Calculated properties

| Compound | Symmetry | Case | Method | Remark | Result |
|---|---|---|---|---|---|
| In-Ga-Zn oxide (amorphous, 10:1:1 metal atomic ratio) | - | Ga atom (bonded to 4 O; 3.83 Å from the defect) at an O vacancy with one H 2.3 Å away (charge -1; as H on metal; the missing O was bonded to 3 In; the metals nearest to the vacant site are In at 1.5 Å, In at 1.9 Å, In at 2.3 Å, In at 3.1 Å and In at 3.5 Å) | HSE06 on r²SCAN geometries | such values missed their lab check; a learned potential made the glass; it may ionize in a larger cell; metals trap two of the electrons, and in HSE06 such forms are almost never as stable as charge +1; the sign means little, as η is near 1 | ⁷¹Ga quadrupolar coupling constant C_Q 14.7 MHz |
| non-crystalline In-Ga oxide of metal composition In:Ga = 2:1 | - | O atom (bonded to 2 In and 2 Ga at 1.89 to 2.37 Å), pristine, quenched model 8 | HSE06 on r²SCAN geometries | such values missed their lab check; a learned potential made the glass; the sign means little, as η is near 1 | ¹⁷O QCC (C_Q) -2.64 MHz |
| tetragonal O$_{3}$SrTi | - | Cr substitutional on Ti, charge -1, spin 3/2, about C1 symmetry, nucleus: Ti with 6 O at 1.91 to 2.02 Å, 3.88 Å from the atom with the most spin, mean of 3 alike | r²SCAN on HSE06 geometries | some of the distortion may be the host's own; its structure isn't quite that of the measured centre | spin density integrated over the atom's Voronoi cell 0.019 electrons |
| interstitial hydrogen in amorphous indium tungsten zinc oxide (In:W:Zn = 3:1:2) | - | mean over sites, E$_{F}$ = E$_{CBM}$, vs. ½H$_{2}$ | HSE06 | a learned potential made the glass; not checked against measurements; single trapped electrons weren't searched, and may be lower in hybrids | energy required to form the defect in charge state +1 -0.37 eV; energy required to form the defect in charge state -1 -0.32 eV; formation energy E$_{f}$ of the -1 charge state (-1 state restricted to the hydride) 0.31 eV |
| adsorbate-free rutile-type GeO$_{2}$(110) | - | ordered monolayer of the phosphonic acid C10H6F17O3P (R-PO(OH)2 → RPO3H* + H*, R = 1H,1H,2H,2H-perfluorodecyl, H* on a surface anion), 2.24 molecules/nm², 2 per cell | rev-vdW-DF2 | this kind of calculation missed its lab check; sensitive to the slab's thickness; such changes were mostly too negative; protons moved, so the layer isn't quite the equation's product | vacuum level shift ΔE$_{vac}$ on coating, excluding band bending -0.86 eV |
| monoclinic ZrO2 | P21/c | N on O's site next to N on O's site, charge -1, spin 1/2, on the O site with 4 Zr at a mean 2.21 Å and the O site with 4 Zr at a mean 2.21 Å, about Ci symmetry, nucleus: Zr with 6 O at 2.07 to 2.27 Å and 1 N at 2.27 Å, 2.27 Å from the atom with the most spin, mean of 2 alike | r²SCAN on HSE06 geometries | this charge is never the stable one | C$_{Q}$(⁹¹Zr) -20.0 MHz; spin density integrated over the atom's Voronoi cell 0.008 electrons |
| dissociation of adsorbed Si$_{2}$H$_{6}$ into SiH$_{3}$SiH$_{2}$* and H* on Si-terminated CoSi$_{2}$(111) bearing 1.8 PF$_{3}$ per nm² | - | simulation cell of 1.12 nm² in the surface plane | rev-vdW-DF2 | this method missed its lab check on clean surfaces' barriers; the barrier may be far too high, as the top wasn't joined to the reactant; any barrier to entering the layer is left out; no saddle, as the path falls straight to the products | peak energy of the proposed reaction pathway with respect to the gaseous reactant -0.06 eV |
| the reaction HCOOH* → HCOO* + H* on Mo(321) precovered with 10.8 F per nm² | - | 1.11 nm² cell | r²SCAN+rVV10//rev-vdW-DF2 | the same calculation in rev-vdW-DF2 missed its lab check on clean surfaces' barriers | activation barrier relative to the adsorbed reactant 0.73 eV; E$_{a}$,rev (from separately adsorbed products) 1.41 eV; TS energy shift, covered minus clean surface, gas-referenced 1.33 eV |
| P21/c monoclinic Hf$_{0.5}$Zr$_{0.5}$O$_{2}$ with 6.25% Al and 3.12% Ti cation-site substitution and 1.56% compensating O-site vacancies | - | no applied stress, one SQS realization with cell contents Zr$_{15}$Hf$_{14}$Al$_{2}$TiO$_{63}$ | r²SCAN+rVV10 | not checked against measurements | average high-frequency dielectric constant ε$_{∞}$ 4.66 |
| interstitial O near the interface of HfO2 on GaN(0001) | - | 3.5 Å into the amorphous HfO2 from interface 1, the Ga face, (0001), of GaN against HfO2, bonded to 3 Hf + 1 O at charge 0, bonded to 4 Hf at charge -2, Fermi level at the VBM of GaN, against O2 molecules | HISS | one site in one model; includes a wider rearrangement of the stack; not converged with the cell's size; not checked against measurements | formation energy of the 0 charge state 0.94 eV; formation energy of the -2 charge state 2.71 eV |
| gas-phase reaction between MoO$_{2}$Cl$_{2}$ and HCOOH yielding the addition product MoO(HCOO)(OH)Cl$_{2}$ | - | - | ωB97M-V//ωB97X-D3(BJ) | not checked against measurements | ΔH‡ (298 K, singlet path, vs. separated reactants) 10.8 kJ mol⁻¹ |
| Si | Fd-3m | interstitial Ga at the perfect screw dislocation, Burgers vector 1/2⟨110⟩, line along ⟨110⟩, core structure: glide set, reconstructed with a double period, one defect per 15.4 Å of line | dielectric-dependent r²SCAN hybrid on r²SCAN geometries | the same calculation in r2SCAN missed its lab check | dislocation binding energy with the Fermi level at the middle of the band gap, positive if attractive, defect charge +1 in the bulk and 0 at the dislocation core 1.55 eV |
| the reactant complex of the gas-phase protolysis Ta(NH2)F4 + NH3 → Ta(NH2)2F3 + HF | - | singlet | PW6B95-D3(BJ)//ωB97X-D3(BJ) | not checked against measurements | relative enthalpy at 298 K (vs. separated reactants) -96.2 kJ mol⁻¹ |
| reaction Ru(Me-amd)2(CO)2* → Ru(CH3NC(CH3)NCH2)(Me-amd)(CO)2* + H* on Ru(10-15) precovered with 5.9 Al per nm² | - | 1.69 nm² cell, Me-amd: N,N'-dimethylacetamidinate | harmonic transition-state theory on optB88-vdW//rev-vdW-DF2 | the same calculation in rev-vdW-DF2 missed its lab check on clean surfaces' barriers; may be too fast, as any rise to the separated fragments isn't counted | log10 k$_{fwd}$ (s⁻¹) at 200 °C 6.5; log10 k$_{fwd}$ (s⁻¹) at 300 °C 7.8; log10 k$_{fwd}$ (s⁻¹) at 400 °C 8.8; log10 of the reaction probability per gas-surface collision at 300 °C 0.0 |
| gaseous W(CO)2(N2) | - | name: dicarbonyl(dinitrogen)tungsten | G0W0@ωB97X-D3(BJ)//ωB97X-D3(BJ) | not checked against measurements | binding energy of occupied level 7 counted down from the HOMO, degenerate levels counted once 15.1 eV; binding energy of occupied level 8 counted down from the HOMO, degenerate levels counted once 15.8 eV; binding energy of occupied level 9 counted down from the HOMO, degenerate levels counted once 17.5 eV; binding energy of occupied level 10 counted down from the HOMO, degenerate levels counted once 17.8 eV; binding energy of occupied level 11 counted down from the HOMO, degenerate levels counted once 19.6 eV; binding energy of occupied level 12 counted down from the HOMO, degenerate levels counted once 32.9 eV |
| bare W(110) | - | ordered monolayer of the carboxylic acid C8H8O2 (R-COOH → RCOO* + ½ H2, R = benzyl), 4.04 molecules per nm², 2 per cell | rev-vdW-DF2 | - | mean number of surface anchoring bonds 2 per molecule; mean O_ads–W_surf bond length 2.10 Å |